DFT results

1. SnTaNbO6 in Cm: DFT-r2SCAN (remark: has imaginary modes; without LO-TO splitting) highest optical phonon frequency at Γ 850 cm⁻¹
2. scandium dioxide in C2/m, free holes: r²SCAN + SOC Seebeck coefficient α for a doping density of 1e+18/cm³ at 900 K 852 μV/K, Seebeck coefficient α for a doping density of 1e+19/cm³ at 900 K 654 μV/K, Seebeck coefficient α for a doping density of 1e+20/cm³ at 900 K 456 μV/K, Seebeck coefficient α for a doping density of 1e+21/cm³ at 900 K 260 μV/K
3. MgMnV(PO4)2F2 in P-1: r²SCAN+U square root of the a-axis mean-square displacement of V at 298 K 0.082 Å, u_rms(V) along b at 298 K 0.062 Å, 298 K rms displacement ⟨u_c²⟩^(1/2) of vanadium atoms 0.065 Å, square root of the a-axis mean-square displacement of P at 298 K 0.065 Å, u_rms(P) along b at 298 K 0.065 Å, 298 K rms displacement ⟨u_c²⟩^(1/2) of phosphorus atoms 0.069 Å
4. K2NaGaAs2 in Ibam: r²SCAN+rVV10 and r²SCAN electron polaron coupling constant α 0.658, polaronic binding energy of a conduction electron 15 meV, effective mass of the electron polaron 0.18 m_0, mean energy of the longitudinal polar phonons 23 meV
5. disodium disilicate in P2_1/c: DFT-r2SCAN square root of the a-axis mean-square displacement of O at 298 K 0.097 Å, u_rms(O) along b at 298 K 0.099 Å, 298 K rms displacement ⟨u_c²⟩^(1/2) of oxygen atoms 0.098 Å
6. KBiP2S6 in P21: DFT-r2SCAN largest squared electromechanical coupling factor for thickness-shear vibration 18.8 %, largest effective e31 of a substrate-clamped film 0.57 C m⁻², energy-harvesting figure of merit FOM_max 2.5 GPa
7. AuAlSe2 in Ibam: r²SCAN+rVV10 (remark: without LO-TO splitting) highest optical phonon frequency at Γ 426 cm⁻¹
8. AgIn2SbTe2 in Cmc21, holes: HSE06 + SOC Seebeck coefficient α for a doping density of 1e+18/cm³ at 600 K 233 μV/K, Seebeck coefficient α for a doping density of 1e+19/cm³ at 600 K 334 μV/K, Seebeck coefficient α for a doping density of 1e+20/cm³ at 600 K 168 μV/K, Seebeck coefficient α for a doping density of 1e+21/cm³ at 600 K 47 μV/K
9. lithium triniobate in Cmcm: DFT-r2SCAN frequency of the highest phonon mode 1021 cm⁻¹, highest longitudinal-optic mode frequency at the Brillouin zone centre 1021 cm⁻¹
10. Ag2MgGeS4 in Pmn21: DFT-r2SCAN average phonon frequency of the Ag atoms 69 cm⁻¹, average phonon frequency of the Mg atoms 243 cm⁻¹, average phonon frequency of the Ge atoms 206 cm⁻¹, average phonon frequency of the S atoms 251 cm⁻¹
11. Ni2GeSi in Pmc2_1: DFT-r2SCAN Eliashberg coupling constant λ 0.22, relative contribution of the three lowest phonon branches to λ 23 %, superconducting transition temperature 0.00 K, anisotropic Tc 0.00 K, Sommerfeld constant γ including the electron-phonon factor (1 + λ) 3.0 mJ/(K² mol of formula units), D(EF) including both spins 0.26 per eV per atom
12. lanthanum heptatantalate in P-6c2, negative charge carriers (e⁻): r²SCAN + SOC peak τ-scaled power factor σS²/τ at 300 K 6.9 ×10¹⁰ W/(m K² s), peak τ-scaled power factor σS²/τ at 600 K 11 ×10¹⁰ W/(m K² s), peak τ-scaled power factor σS²/τ at 900 K 13 ×10¹⁰ W/(m K² s)
13. ScInO3 in P6_3/mmc: DFT-r2SCAN 298 K rms displacement ⟨u_c²⟩^(1/2) of scandium atoms 0.070 Å, root mean square atomic displacement (Sc, ⊥ c, 298 K) 0.064 Å, 298 K rms displacement ⟨u_c²⟩^(1/2) of indium atoms 0.079 Å, root mean square atomic displacement (In, ⊥ c, 298 K) 0.063 Å, 298 K rms displacement ⟨u_c²⟩^(1/2) of oxygen atoms 0.080 Å, root mean square atomic displacement (O, ⊥ c, 298 K) 0.078 Å
14. Ti3Rh5 in Pbam: DFT-r2SCAN one-dimensional rms displacement of Ti atoms at 298 K 0.072 Å, one-dimensional rms displacement of Rh atoms at 298 K 0.070 Å
15. CaTi5O11 in Pnma: DFT-r2SCAN mean energy of the longitudinal polar phonons 89 meV
16. AlTe in C2/m, at 600 K: r²SCAN+rVV10 frequency at which the normalised accumulated lattice thermal conductivity for 100 nm crystallites reaches 50% 48 cm⁻¹, frequency at which the normalised accumulated lattice thermal conductivity for 100 nm crystallites reaches 90% 90 cm⁻¹
17. cubic mercury(II) telluride in F-43m, negative charge carriers (e⁻): r²SCAN + SOC (remark: The undoped crystal's own electrons and holes change the coefficient by 10 μV/K or more up to 10¹⁸ per cm³ at 300 K, up to 10¹⁹ at 600 K and up to 10¹⁹ at 900 K, and the second set's often at heavier doping and lower temperature too. Those values hang on the gap, and on giving electrons and holes the same relaxation time. r2SCAN can close a real gap. HSE06 gives these bands no gap) Seebeck coefficient α for a doping density of 1e+18/cm³ at 600 K -48 μV/K, Seebeck coefficient α for a doping density of 1e+19/cm³ at 600 K -89 μV/K, Seebeck coefficient α for a doping density of 1e+20/cm³ at 600 K -54 μV/K
18. ordered CdTe0.5S0.5 in P-4m2: HSE06 + SOC undoped electrical conductivity over relaxation time along the a axis at 600 K 3.5e-05 ×10¹⁸ per Ω m s, undoped electrical conductivity over relaxation time along the a axis at 900 K 0.0030 ×10¹⁸ per Ω m s, intrinsic electrical conductivity in the c direction divided by the relaxation time at 600 K 3.2e-05 ×10¹⁸ per Ω m s, intrinsic electrical conductivity in the c direction divided by the relaxation time at 900 K 0.0028 ×10¹⁸ per Ω m s
19. molybdenum diphosphide in Cmc2_1: HSE06 + SOC intrinsic electrical conductivity in the c direction divided by the relaxation time at 300 K 81 ×10¹⁸ per Ω m s, intrinsic electrical conductivity in the c direction divided by the relaxation time at 600 K 83 ×10¹⁸ per Ω m s, intrinsic electrical conductivity in the c direction divided by the relaxation time at 900 K 86 ×10¹⁸ per Ω m s
20. Ca2HfO4 in Pbam, temperature: 300 K: DFT-r2SCAN κ-weighted median phonon group velocity for transport along the least conductive direction 2.3 km/s, median lifetime of the phonons responsible for heat conduction along the hardest heat-flow direction 14 ps
21. Ca2PtRhO6 in C2/m: DFT-r2SCAN magnetic moment 0.00 μB per atom
22. Ba2MgAsP in Cmc2_1: r²SCAN+rVV10 and r²SCAN electron polaron coupling constant α 1.02, polaronic binding energy of a conduction electron 28 meV, effective mass of the electron polaron 0.54 m_0, dimensionless Fröhlich hole–phonon coupling constant 1.16, hole polaron binding energy 32 meV, polaron effective mass mp* (holes) 0.69 m_0
23. Ba4Sn3O10 in I4/mmm: DFT-r2SCAN one-dimensional rms displacement of Ba atoms at 0 K 0.035 Å, one-dimensional rms displacement of Sn atoms at 0 K 0.028 Å, one-dimensional rms displacement of O atoms at 0 K 0.061 Å
24. SrNi(SeO4)2 in R-3: r²SCAN+U gravimetric heat capacity at constant volume (298 K) 0.511 kJ/(kg K)